First-principles data

dissociation of Al(CH<sub>3</sub>CH(CH<sub>2</sub>)CH<sub>3</sub>)2(acac)* into Al(CH<sub>3</sub>CH(CH<sub>2</sub>)CH<sub>3</sub>)(acac)* and CH<sub>3</sub>CH(CH<sub>2</sub>)CH<sub>3</sub>* on Al/Ru-terminated RuAl(110), acac: acetylacetonate
functional: r²SCAN+rVV10//rev-vdW-DF2
remark: the same calculation in rev-vdW-DF2 missed its lab check; the slab's lower magnetic state isn't used
activation barrier from the adsorbed reactant: 0.67 eV
energy of the transition state relative to the gas-phase reactant: -2.24 eV

reaction Ir(MeCp)(cod)* → Ir(cyclo[CCH2CH2CHCHCH2CH2CH])(MeCp)* + H* on Ir(111) precovered with 3.7 NH per nm², 1.61 nm² cell, cod: 1,5-cyclooctadiene
functional: RPBE//rev-vdW-DF2
remark: the layer has a lower arrangement that the search missed; the search may have missed a lower arrangement of the layer; the reactant is unbound in this method, so this means little
activation barrier from the adsorbed reactant: 1.68 eV

dissociation of adsorbed SiCl<sub>3</sub>CH<sub>3</sub> into adsorbed CH<sub>3</sub> and SiCl<sub>3</sub> on Ni/Si-terminated NiSi(010) (lattice parameters b < a < c)
functional: r²SCAN+rVV10//rev-vdW-DF2
remark: the same calculation in rev-vdW-DF2 missed its lab check; a lower path, on which other bonds change too, may exist; only an estimate, as no saddle converged
activation barrier from the adsorbed reactant: 1.65 eV
energy of the transition state relative to the gas-phase reactant: 1.16 eV

reaction Ru(acac)2(CO)2* → Ru(acac)(CO)2* + acac* on Ru(10-15) precovered with 1.2 acac per nm², 1.69 nm² cell, acac: acetylacetonate
functional: rev-vdW-DF2
remark: this method missed its lab check on clean surfaces' barriers; DFT didn't follow the whole path
activation barrier from the adsorbed reactant: 0.65 eV
energy of the transition state relative to the gas-phase reactant: -2.33 eV

*CH<sub>2</sub>CNH → *CH<sub>2</sub>CN + *H on the Co/Si-terminated CoSi<sub>2</sub>(110) facet
functional: optB88-vdW//rev-vdW-DF2
remark: the same calculation in rev-vdW-DF2 missed its lab check
activation barrier from the adsorbed reactant: 1.31 eV
energy of the transition state relative to the gas-phase reactant: -1.12 eV

surface reaction NH<sub>3</sub>(ads) → NH<sub>2</sub>(ads) + H(ads) on Al/Co-terminated CoAl(110) initially covered with Al(CH<sub>3</sub>) at 6.6 per nm², 0.91 nm² surface supercell
functional: rev-vdW-DF2
remark: this method missed its lab check on clean surfaces' barriers; the layer rearranges into a higher form than its reference, and a lower one may exist
activation barrier from the adsorbed reactant: 1.13 eV
reverse activation barrier from the separately adsorbed products: 1.13 eV
energy of the transition state relative to the gas-phase reactant: 0.77 eV
energy of the transition state less that on the clean surface, both relative to the gas: 0.80 eV

reaction AlH3(N(CH3)3)* → AlH2(N(CH3)3)* + H* on Al/Ni-terminated NiAl(110) precovered with 3.7 (Cp) per nm², 1.64 nm² surface supercell
functional: optB88-vdW//rev-vdW-DF2
remark: the same calculation in rev-vdW-DF2 missed its lab check on clean surfaces' barriers; the layer rearranges into a higher form than its reference, and a lower one may exist
activation barrier from the adsorbed reactant: 0.12 eV
energy of the transition state relative to the gas-phase reactant: -1.12 eV

reaction Zr(MeCp)2* → Zr(MeCp)* + (MeCp)* on Si-terminated ZrSi2(021) (axes c < a < b)
functional: RPBE//rev-vdW-DF2
remark: DFT didn't follow the whole path
activation barrier from the adsorbed reactant: 1.18 eV